Computed values

When an In atom (neighbours O at 2.05, 2.07, 2.10, 2.18 and 2.28 Å; nearest metal Zn at 3.00 Å; 3.04 Å from the defect) at interstitial H (charge 0; as H on metal; nearest metals Zn at 1.7 Å, In at 2.6 Å, In at 2.8 Å, In at 3.0 Å and Ga at 3.2 Å) in amorphous InGaZnO4 with a low mass density of 4.75 g cm⁻³ is calculated with HSE06 on r²SCAN geometries (remark: a learned potential made the glass; the structure isn't a minimum in HSE06; this method's Ga and In couplings were 30 to 70% too small in two measured radicals; the isotropic part lacks core polarization; this form is never the stable one in HSE06), the Fermi contact term for ¹¹⁵In is -25.3 MHz, the A_min(¹¹⁵In) (hyperfine principal value of smallest magnitude) is -24.4 MHz, the second-strongest principal hyperfine coupling to the indium-115 nucleus is -24.9 MHz and the ¹¹⁵In HFCC (largest-magnitude principal component) is -26.5 MHz.